| Formula | Case | Functional | Remark | Mean H-C ICOHP for added hydrogen bonded to 1 C [eV] | Mean ICOBI per H–C bond, added H with 1 C neighbors |
|---|---|---|---|---|---|
| initially bare 4H-SiC(11-20), after adsorbing 7.5 HBr per nm² | 1.07 nm² cell | r2SCAN+rVV10 | from a provisional projection | -8.03 | 0.86 |